First-principles data

r2SCAN shifted to the HSE06 gap gives RaLa2FeS5 in I4/mcm an optical constant n at 589 nm of 1.90.
r2SCAN with HSE06 band edges gives W on Zr's site in ZrO2 in Pca21 (remark: further charges may be stable) a full width at half maximum of the emission band at 300 K for hole capture at charge +1 of 0.63 eV.
r2SCAN gives Ca8N5 in F-43m a shortest Ca–N bond length of 2.37 Å.
r2SCAN+rVV10 with HSE06 band edges gives a film of cubic Ge(100) on cubic BN(100) an E_v(Ge) - E_v(BN) of 1.75 eV and an E_c(Ge) - E_c(BN) of -3.37 eV.
r2SCAN+rVV10 gives trigonal Mg4Ta2O9(0001) on top of cubic C(111) an interface separation energy of 0.54 J m-2 and a smallest cross-interface atomic separation of 2.55 Å.
r2SCAN + SOC gives barium trisulfide (BaS3) in P21212 (remark: The undoped crystal's own electrons and holes change the coefficient by 10 μV/K or more up to 10¹⁸ per cm³ at 900 K, and the second set's often at heavier doping and lower temperature too. Those values hang on the gap, and on giving electrons and holes the same relaxation time. r2SCAN usually makes a gap too narrow. HSE06 gives these bands a gap of 1.98 eV) an intrinsic S at 600 K of -766 μV/K.
r2SCAN with HSE06 band edges gives oxygen on the fluorine site in Ca4Si2O7F2 in P21/c (4e (0.43, 0.51, 0.6), under optimal growth conditions for forming this defect) a formation energy in the +2 charge state with the Fermi level at the valence band maximum of 1.19 eV, a formation energy in the +1 charge state with the Fermi level at the valence band maximum of 0.74 eV, a formation energy in the 0 charge state with the Fermi level at the valence band maximum of 1.76 eV and a formation energy in the -1 charge state with the Fermi level at the valence band maximum of 3.47 eV.
r2SCAN predicts that MgHf2Zr in P4mm has a number of electrons per f.u. not assigned to any atom of 0.05.